First-principles data

vdW-DF-C09 run on VMn3Te8 (space group R-3m) finished: magnetic moment per atom = 0.85 μ_B/atom
DFT-HSE06 run on Tl₂MnF₄ (space group I4/mmm), lattice parameters set to Cs₂MnF₄ values finished: magnetic moment per atom = 0.71 μ_B/atom
HISS run on Fe4CoNi15 (space group P4/mmm) finished: magnetic moment per atom = 1.38 μ_B/atom
MS2 run on RhCo₃ (space group P6̄m2) finished: magnetic moment per atom = 1.42 μ_B/atom
DFT-r2SCAN run on CrGa (space group Pm3̄m), +1.6% [111] uniaxial strain finished: magnetic moment per atom = 0.00 μ_B/atom
DFT-HSE06 run on Zr₃FeSe₆ (space group R3̄) finished: magnetic moment per atom = 0.38 μ_B/atom
DFT-r2SCAN run on Ni3In (space group P63/mmc), +3% biaxial strain in the (0001) plane finished: magnetic moment per atom = 0.20 μ_B/atom
DFT-PBEsol run on TiNiSi-type MnCoSi, +2% [010] uniaxial strain finished: magnetic moment per atom = 1.10 μ_B/atom
DD-r²SCANH run on Rb3MnO4 (space group I-42m), at 2 GPa finished: magnetic moment per atom = 0.25 μ_B/atom
DFT (LDA) run on NaBaVF₆ (space group P312) finished: magnetic moment per atom = 0.22 μ_B/atom
HLE17 run on Ba3Fe2PbO9 (space group P-3m1) (remark: not the ground state) finished: magnetic moment per atom = 0.54 μ_B/atom
PBEsol+SOC run on CsEuTe₂ (space group P6₃/mmc), -1.2% [0001] uniaxial strain finished: magnetic moment per atom = 1.54 μ_B/atom